First-principles data

Hf2TiSiO8 (I-4m2); HSE06 (remark: doubtful: it includes the strain energy of another functional's geometry); excess enthalpy over a mechanical mixture of I41/amd HfSiO4 and I41/amd HfTiO4 10.32 meV per atom